| compound | space group | case | theory | result |
|---|---|---|---|---|
| SrMg4AgZn2 | R-3m | - | BLYP | density of states within about 0.4 eV of the Fermi energy 0.427 states/eV per atom |
| NbCu2 | P6/mmm | (11-20) surface, 10.6 Å film | DFT-r2SCAN | work function Φ 4.78 eV |
| Fe6Co | - | (11-20) surface slab, roughly 10 Å in thickness, a {321} face of the cubic parent, outermost iron substituted with ruthenium | DFT-PBEsol | density of states within about 0.2 eV of the Fermi energy 1.204 states/eV per atom; spin polarization P close to the Fermi level 3.66 %; largest local spin magnetic moment μ_spin 2.672 μB |
| (001)-oriented NbMn4P2 surface | P42/mnm | film 7.2 angstroms in thickness | DFT-r2SCAN | density of states within about 0.4 eV of the Fermi energy 1.028 states/eV per atom |